compound	symmetry	case	functional	remark	result
C2H5 adsorbed on the Ru(0001) surface with 2.5 preadsorbed acetylacetonate ligands per nm²	-	1.59 nm² cell, acac: acetylacetonate	r²SCAN+rVV10//rev-vdW-DF2	the same calculation in rev-vdW-DF2 missed its lab check on clean surfaces; the clean surface's cell may differ in width	change in adsorption energy from the clean surface (positive if weaker) 0.60 eV
monoclinic HfO2	P21/c	Ca on Hf's site next to F on O's site, charge 0, spin 1/2, on the O site with 3 Hf at a mean 2.08 Å, about C1 symmetry, nucleus: F with 2 Hf at 2.09 to 2.22 Å and 1 Ca at 2.23 Å, part of the defect, 2.94 Å from the atom with the most spin	HSE06	this charge is never the stable one; in a test radical the isotropic part was over 25% off the all-electron value	principal ¹⁹F hyperfine value (smallest in size) -2.72 MHz; principal ¹⁹F hyperfine value (middle in size) -2.93 MHz; principal ¹⁹F hyperfine value (largest in size) 6.32 MHz; core-polarization part of the isotropic ¹⁹F hyperfine coupling -0.72 MHz
otherwise unpassivated InSb(110) surface	-	reaction H* + H* → H2(g) (recombinative desorption) at two top atoms that face each other across a trough (In-H and Sb-H), 1.80 nm² slab cell	ωB97M-V//r²SCAN+rVV10	r2SCAN+rVV10 missed its lab check on barriers	activation barrier 0.98 eV; reverse barrier (from the adsorbed products) 1.63 eV
gaseous VCl3(NiPr2)	-	name: trichloro(diisopropylamido)vanadium	G0W0@ωB97X-D3(BJ)//ωB97X-D3(BJ)	not checked against measurements	binding energy of occupied level 19 (counted from the highest, with levels of like energy grouped) 14.0 eV; binding energy of occupied level 20 (counted from the highest, with levels of like energy grouped) 14.3 eV; binding energy of occupied level 21 (counted from the highest, with levels of like energy grouped) 14.8 eV; binding energy of occupied level 22 (counted from the highest, with levels of like energy grouped) 15.1 eV; binding energy of occupied level 23 (counted from the highest, with levels of like energy grouped) 15.6 eV; binding energy of occupied level 24 (counted from the highest, with levels of like energy grouped) 15.6 eV
2H-AlN	-	Al-site Ru, charge +2, spin 1/2, about Cs symmetry, nucleus: N with 1 Ru at 1.89 Å and 3 Al at 1.95 to 1.97 Å, 1.89 Å from the atom with the most spin, mean of 2 alike	DD-PBE0 on HSE06 geometries	-	isotropic ¹⁴N hyperfine coupling a -0.37 MHz; axial ¹⁴N hyperfine coupling b (A∥ = a + 2b) 3.37 MHz; quadrupole coupling eQVzz/h of ¹⁴N 2.40 MHz; net spin on the atom (in its Voronoi cell) 0.038 electrons
beta-N4Si3	-	C-Ge pair (C_{Si}–Ge_{Si}), charge -1, spin 1/2, about C1 symmetry, nucleus: N with 2 Si at 1.63 Å, 2.45 Å from the atom with the most spin	HSE06	-	isotropic ¹⁴N hyperfine coupling a 17.7 MHz; axial ¹⁴N hyperfine coupling b (A∥ = a + 2b) 1.43 MHz; quadrupole coupling eQVzz/h of ¹⁴N 0.88 MHz; field-gradient asymmetry η 0.82; net spin on the atom (in its Voronoi cell) 0.034 electrons; net s spin on the atom (in its PAW sphere) 0.006 electrons
(010)-oriented β-Ga2O3 with a hydroxylated surface, 5.8 terminal and 5.8 bridge-bonded OH per nm²	-	reaction O-H* + Ga(NEt2)3 → O-Ga(NEt2)2* + HNEt2 (first ligand exchange), 1.37 nm² slab cell	transition-state theory on r²SCAN+rVV10	this method missed its lab check on barriers; the products lie above the transition state	log10 of the rate constant of crossing the barrier in s⁻¹ (from the adsorbed state, 100 °C) 11.8; log10 of the rate constant of crossing the barrier in s⁻¹ (from the adsorbed state, 200 °C) 11.9; log10 of the rate constant of crossing the barrier in s⁻¹ (from the adsorbed state, 300 °C) 12.0; log10 of the rate constant of crossing the barrier in s⁻¹ (from the adsorbed state, 400 °C) 12.1
GaN(0001) with a 3:4 F:top-layer Ga ratio, after substitution of 1.0 N nm⁻² by 3 F apiece	-	reaction N(surface) + 3/2 F2(g) → 3 F(surface) + 1/2 N2(g), lateral cell area of 1.05 nm²	RPBE//r²SCAN+rVV10	not checked against measurements; a rebuilt layer, which a real surface needn't reach; the polar slab has an unscreened field	mean reaction energy (from zero up to this coverage) -9.10 eV